First-principles data

CH2CH* on Al-terminated Al3Ti(110); rev-vdW-DF2; d_min(C–Al), adsorbate C to surface Al: 1.99 Å; d_min(C–Ti), adsorbate C to surface Ti: 2.29 Å; d_max(C-H) within the adsorbate: 1.12 Å; C–C bond length in the adsorbate: 1.50 Å
gas-phase dissociative electron attachment e⁻ + MoCl2(NCMe)2 → MoCl2(NCMe)⁻ + MeCN, NCMe: acetonitrile; B2GP-PLYP-D3(BJ)//ωB97X-D3(BJ) (remark: not checked against measurements; a ground state's spin is unsure); thermodynamic threshold energy at 0 K: -0.98 eV
amorphous In-Ga-Zn oxide (In:Ga:Zn = 1:3:2), O atom (bonded to 2 Ga and 2 Zn; 3.54 Å from the defect) at an O vacancy holding one H (charge +1; as H on metal; the missing O was bonded to 3 Ga; nearest metals Ga at 1.7 Å, Ga at 1.9 Å, Ga at 2.0 Å, Zn at 3.5 Å and Zn at 3.5 Å); r²SCAN (remark: such values missed their lab check; a learned potential made the glass; the sign means little, as η is near 1); NQCC C_Q for ¹⁷O: -3.27 MHz; quadrupolar asymmetry parameter ηQ: 0.93
B1 magnesium oxide, Au on the Mg site, ground-state configuration in each charge state; HSE (remark: the supercell may bias an open shell's anisotropy; not checked against measurements); formation energy change ΔE_form of the defect in charge state 0 for a -1.5% hydrostatic change in cell volume: 162 meV; formation energy change ΔE_form of the defect in charge state 0 for a +1.5% hydrostatic change in cell volume: -155 meV; formation energy shift for q = 0 under -2% in-plane biaxial strain on (001), energetically preferred orientation: 86 meV; formation energy shift for q = 0 under +2% in-plane biaxial strain on (001), energetically preferred orientation: -392 meV; strain-induced shift in formation energy for the lowest-energy defect orientation, uniaxial stress along [110], -1% strain, q = 0: 16 meV; strain-induced shift in formation energy for the lowest-energy defect orientation, uniaxial stress along [110], +1% strain, q = 0: -97 meV
glassy HfO2, one Kr atom; transition-state theory on r²SCAN+rVV10 (remark: not checked against measurements; a learned potential made the glass; uncertain by an order of magnitude or more; a real film may be far more permeable; in some cells the gas only turns or shifts at the saddle, or the barrier is only a lower bound for its path, or a lower path may be missing, or one of the path's saddles is unconfirmed, so the barrier may be too low); log10 permeability in mol/(m s Pa) at 25 °C (dilute-gas limit, median of 5 cells): -123.2; log10 permeability in mol/(m s Pa) at 200 °C (dilute-gas limit, median of 5 cells): -83.0; log10 permeability in mol/(m s Pa) at 400 °C (dilute-gas limit, median of 5 cells): -62.6
pseudomorphic Re on a MoS2 monolayer; rev-vdW-DF2 (remark: the same calculation in r2SCAN+rVV10 missed its lab check on wetting); energy per atom to add ML 1, referenced to strain-free bulk metal (negative if wetting): 3.53 eV; differential formation energy per atom of monolayer 2 (reference: unstrained bulk metal): -0.30 eV; differential formation energy per atom of monolayer 3 (reference: unstrained bulk metal): 0.91 eV; first-monolayer wetting energy per unit area relative to the bulk metal (negative = wetting): 6.50 J/m²; first-layer binding energy per atom with respect to isolated gas-phase atoms (positive if bound): 4.55 eV
clean rutile-GeO2(110) slab, surface Ge atom (bonded to 5 O; 1.5 Å below the surface's top heavy atom; one of 6 alike); r²SCAN+rVV10; distance from Ge to its nearest bonded O neighbour: 1.80 Å; max. Ge-O bond distance: 1.87 Å
regular O atom near the a-SiO2/a-InGaZnO4 interface, 4.3 Å into the amorphous InGaZnO4 from interface 2, total charge +1, reaction: O-H → H on another O, sought towards the channel's middle; r²SCAN + harmonic transition-state theory (remark: one path at one site in one model; only H's modes are counted; no tunnelling; not checked against measurements); ratio of forward rate constants for H and D, kf(H)/kf(D), at 125 °C: 3.8; ratio of forward rate constants for H and D, kf(H)/kf(D), at 400 °C: 2.4
glassy Al2SiO5, one H2O molecule, at one cell's limiting aperture, a ring window of 3 Al, 4 Si and 7 O atoms, centered 1.45 Å from the closest atom of the undeformed glass, nearest contact H–O 1.71 Å; r²SCAN+rVV10 (remark: not checked against measurements; a learned potential made the glass; for the intact gas, which may also react with the glass); gas permeation barrier, taken as the maximum insertion energy along the easiest path through the glass with respect to the free gas: 1.04 eV; bottleneck energy of the easiest diffusion path through the glass, relative to the most stable site: 2.09 eV; zero-point energy correction to the permeation barrier: 0.14 eV
bare CoSi2(111), ending in a Si-Co-Si trilayer, surface Si atom (bonded to 3 Co and 2 Si, and to C of the adsorbate; level with the adsorbate-free surface's top heavy atom) beside intact adsorbed hexafluoroacetylacetone (enol), coverage 0.91 per nm²; r²SCAN ΔSCF on r²SCAN+rVV10 geometries (remark: its lab check passed, but had no case like this); Si 2p3/2 core-level binding energy (CLBE, Fermi-level reference, aligned to one measured peak): 99.31 eV; Si 2p3/2 CLS relative to the substrate component: -0.08 eV; initial-state contribution to the Si 2p3/2 core-level shift relative to the substrate peak: -0.14 eV; relaxation contribution to the Si 2p3/2 chemical shift with respect to the substrate peak: 0.06 eV
gas-phase reaction Si(CH3)3(N(CH3)2) + cyclo[CH2SiH2CH2SiH2] → Si(CH3)3(CH2SiH2CH2SiH2N(CH3)2), second reactant: a molecular model of a carbosilane ring of two Si; surface modeled: a low-k organosilicate; transition-state theory with Eckart tunneling on r²SCAN-D4//ωB97X-D3(BJ) (remark: not checked against measurements); log₁₀[k∞(100 °C)/(cm³ molec⁻¹ s⁻¹)]: -37.1; log₁₀[k∞(200 °C)/(cm³ molec⁻¹ s⁻¹)]: -32.8; log₁₀[k∞(300 °C)/(cm³ molec⁻¹ s⁻¹)]: -30.0; log₁₀[k∞(400 °C)/(cm³ molec⁻¹ s⁻¹)]: -28.0
bare TiN(100), O atom (bonded to C, and to Ti of the surface) of intact adsorbed acetone, coverage 0.86 per nm²; r²SCAN on r²SCAN+rVV10 geometries; Bader atomic charge q(O) in the electronic ground state: -1.09 e; QTAIM charge of O in the presence of the core hole, including the hole's charge: -0.71 e; adsorbate Bader electron gain in the core-hole state (overstates charge transfer): 0.61
Ge/Si(100)-p(2×2) (single adatom, clean surface with buckled dimers); r²SCAN+rVV10 (remark: this method missed its lab check on barriers; the search for paths was incomplete; a lower route may have been missed; probably depends on the cell's size; assumes that the spin changes freely along the path); surface migration energy by the hopping mechanism, easiest direction: 0.669 eV; activation energy for surface diffusion by hopping, second-lowest-barrier direction: 0.940 eV
wz-GaN with a cation-site Sc concentration of 16.7%, relaxed lattice parameters and positions (zero stress), one Ga40Sc8N48 SQS, no configurational averaging; r²SCAN (remark: not checked against measurements); static dielectric tensor component ε11 = ε22 at constant strain (3 ∥ c): 10.19; εzz (static, z ∥ c) at constant strain: 11.78
amorphous hydrogenated silicon carbonitride (a-SiCN:H) containing 39 at.% hydrogen (Si36N22C28H54 model), reaction Si-H + CH3OH → Si-OCH3 + H2 of one molecule with one Si-H bond, at one 1.49 Å bond picked for a low product, with the attacked Si bonded to 1 H, 1 N and 2 C, and the leaving H to 1 Si; r²SCAN+rVV10 (remark: this method missed its lab check on reaction energies; the glass is a bond-switching model); ΔrG at 25 °C and gas partial pressures of 1 bar each, with the by-product released as a gas: -1.28 eV; ΔrG at 400 °C and gas partial pressures of 1 bar each, with the by-product released as a gas: -1.16 eV; ΔrG at 900 °C and gas partial pressures of 1 bar each, with the by-product released as a gas: -1.06 eV
amorphous multicomponent oxide with In, Ga and Zn cations in a mole ratio of 3:1:1, O atom (bonded to 4 In; 3.16 Å from the defect) at an O vacancy (charge 0; the missing O was bonded to 3 In and 1 Ga; nearest metals Ga at 1.6 Å, In at 1.8 Å, In at 2.4 Å, In at 2.7 Å and In at 3.4 Å); r²SCAN (remark: not checked against measurements; a learned potential made the glass; with the core hole its sign may differ); O 1s binding energy shift in the initial-state approximation, relative to the O mean in the pristine film: -0.07 eV; O 1s binding energy shift without final-state effects, relative to the same atom in the absence of the defect: -0.04 eV